First-principles data

HISS predicts that tetragonal Zr2MoRh [P4/mmm] has a density of states N(E) averaged over approximately EF ± 0.2 eV of 0.649 states/eV per atom and a Fermi velocity averaged over the Fermi surface of 4.145 10⁵ m/s.

DFT-PBEsol predicts that rock-salt scandium nitride (+3% biaxial strain in the (110) plane, other dimensions held) has a density of states N(E) averaged over approximately EF ± 0.2 eV of 0.025 states/eV per atom, a strain energy per atom of 31.37 meV atom⁻¹ and an average in-plane stress (tensile positive) of 14.10 GPa.

r2SCAN+rVV10+SOC predicts that Ni4TeS3 [Pm] (-0.75% uniaxial strain along [100]) has a density of states N(E) averaged over approximately EF ± 0.2 eV of 0.693 states/eV per atom.

MS2 gives cubic ScCu4Al [F-43m] a density of states N(E) averaged over approximately EF ± 0.2 eV of 0.160 states/eV per atom.